Calculated properties

Task: estimate the hybrid DFT (HSE06) result for the P21/c monoclinic phase of HfO2 with Ba dopants on 6.25% of cation sites and Mo co-dopants on 6.25% (fully relaxed Hf28Ba2Mo2O64 supercell, one special quasi-random structure) (remark: not checked against measurements).
Answer: average ion-clamped dielectric constant ε∞ 4.33

Q: What does DFT (r2SCAN) give for lanthanum-doped tetragonal HfO2 (space group P42/nmc) with La on 6.25% of its cation sites and compensating vacancies on 1.56% of its O sites (in-plane cell vectors of the polar phase's (111) plane scaled by -2% biaxial strain, own orientation of lowest energy, one special quasi-random Hf30La2O63 cell) (remark: not checked against measurements; the tetragonal cell is distorted, and is tetragonal only on average)?
A: The average ion-clamped dielectric constant ε∞ is 4.69.

Task: estimate the hybrid DFT (HSE06) result for the P21/c monoclinic phase of Hf0.5Zr0.5O2 with Y dopants on 12.5% of cation sites and Ta co-dopants on 12.5% (fully relaxed Hf12Zr12Y4Ta4O64 supercell, one special quasi-random structure) (remark: not checked against measurements).
Answer: average ion-clamped dielectric constant ε∞ 4.39

Q: What does hybrid DFT (HSE06) give for t-phase HfO2 (P42/nmc) doped with 6.25% Nb (cation-site basis) and 3.12% N (anion-site basis) (fully relaxed Hf30Nb2O62N2 supercell, one special quasi-random structure) (remark: not checked against measurements; the tetragonal cell is distorted, and is tetragonal only on average; the cell is held, and may deform if free)?
A: The average ion-clamped dielectric constant ε∞ is 4.53.